Computed values

At the LAK on r2SCAN geometries level, an O atom (bonded to 2 In and 1 Ga; 3.56 Å from the defect) at interstitial H (charge -1; as H on metal; nearest metals In at 1.7 Å, Zn at 2.8 Å, Ga at 3.6 Å and Ga at 3.8 Å) in reduced-density amorphous InGaZnO4 (ρ = 4.75 g cm⁻³) (remark: such values missed their lab check; a learned potential made the glass; usually not the lowest form at this charge) shows a ¹⁷O C_Q of 4.65 MHz.

At the HSE06 on r2SCAN geometries level, an O atom (bonded to 1 Ga and 2 Zn; 2.64 Å from the defect) at an O vacancy (charge 0; the missing O was bonded to 2 Ga and 1 Zn; nearest metals Ga at 1.4 Å, Zn at 1.8 Å, Ga at 2.1 Å, Ga at 3.3 Å and Zn at 3.3 Å) in non-crystalline Ga-Zn oxide of metal composition Ga:Zn = 1:1 (remark: such values missed their lab check; a learned potential made the glass) shows a ¹⁷O C_Q of 4.76 MHz.

At the HSE06 on r2SCAN geometries level, an O atom (bonded to 3 Ga; 2.00 Å from the defect) at interstitial H (charge +1; as a hydroxyl; nearest metals In at 2.6 Å, Ga at 2.6 Å, In at 2.7 Å, Ga at 2.8 Å and In at 2.8 Å) in amorphous In-Ga-Zn oxide (In:Ga:Zn = 2:1:1) (remark: such values missed their lab check; a learned potential made the glass; the sign means little, as η is near 1) shows a ¹⁷O C_Q of 4.22 MHz.

According to r²SCAN, an O atom (bonded to 3 In at 2.09 to 2.21 Å) in amorphous In2O3 (defect-free quenched configuration #3) (remark: such values missed their lab check; a learned potential made the glass) has a ¹⁷O C_Q of 6.44 MHz and an asymmetry parameter η of the electric field gradient tensor of 0.36.

At the LAK on r2SCAN geometries level, an O atom (bonded to 4 Zn; 2.65 Å from the defect) at interstitial H (charge +1; as a hydroxyl; nearest metals Zn at 2.5 Å, Zn at 2.5 Å, Zn at 2.6 Å, Zn at 2.7 Å and Zn at 2.8 Å) in non-crystalline In-Zn oxide of metal composition In:Zn = 1:5 (remark: such values missed their lab check; a learned potential made the glass; includes a lasting rearrangement of the glass) shows a ¹⁷O C_Q of -1.68 MHz.

At the r²SCAN level, an O atom (bonded to 1 In and 2 Ga; 3.24 Å from the defect) at interstitial H (charge +1; as a hydroxyl; nearest metals Ga at 2.5 Å, Ga at 2.5 Å, Ga at 2.7 Å, Ga at 3.3 Å and Ga at 3.5 Å) in non-crystalline In-Ga oxide of metal composition In:Ga = 1:2 (remark: such values missed their lab check; a learned potential made the glass) shows a ¹⁷O C_Q of 5.23 MHz and an asymmetry parameter η of the electric field gradient tensor of 0.17.

According to HSE06 on r2SCAN geometries, an O atom (bonded to 1 In, 1 Ga and 2 Zn at 1.90 to 2.32 Å) in amorphous indium gallium zinc oxide with an atomic ratio of In:Ga:Zn = 3:1:2 (defect-free quenched configuration #3) (remark: such values missed their lab check; a learned potential made the glass) has a ¹⁷O C_Q of -2.37 MHz.

According to r²SCAN, an O atom (bonded to 4 Zn; 3.92 Å from the defect) at interstitial H (charge -1; as a hydroxyl; nearest metals Zn at 2.2 Å, Zn at 2.3 Å, Zn at 2.4 Å, Zn at 2.6 Å and In at 2.8 Å) in non-crystalline In-Zn oxide of metal composition In:Zn = 1:3 (remark: such values missed their lab check; a learned potential made the glass; it may ionize in a larger cell; metals trap two of the electrons, and in HSE06 such forms are almost never as stable as charge +1) has a ¹⁷O C_Q of -2.12 MHz and an asymmetry parameter η of the electric field gradient tensor of 0.89.

At the HSE06 on r2SCAN geometries level, an O atom (bonded to 3 Ga; 3.07 Å from the defect) at interstitial H (charge -1; as H on metal; nearest metals Ga at 1.5 Å, Ga at 2.9 Å, Ga at 2.9 Å, Ga at 3.0 Å and Ga at 3.3 Å) in amorphous Ga2O3 (remark: such values missed their lab check; a learned potential made the glass; usually not the lowest form at this charge) shows a ¹⁷O C_Q of 4.18 MHz.

At the r²SCAN level, an O atom (bonded to 2 In and 1 Ga at 1.85 to 2.14 Å) in non-crystalline In-Ga oxide of metal composition In:Ga = 1:1 (defect-free quenched configuration #3) (remark: such values missed their lab check; a learned potential made the glass) shows a ¹⁷O C_Q of 3.87 MHz and an asymmetry parameter η of the electric field gradient tensor of 0.67.

At the LAK on r2SCAN geometries level, an O atom (bonded to 2 In and 2 Ga; 2.79 Å from the defect) at an O vacancy holding one H (charge -1; as H on metal; the missing O was bonded to 3 In and 1 Ga; nearest metals Ga at 1.3 Å, In at 1.7 Å, In at 2.6 Å, In at 2.6 Å and In at 3.7 Å) in non-crystalline In-Ga oxide of metal composition In:Ga = 3:1 (remark: such values missed their lab check; a learned potential made the glass; metals trap two of the electrons, and in HSE06 such forms are almost never as stable as charge +1) shows a ¹⁷O C_Q of -2.12 MHz.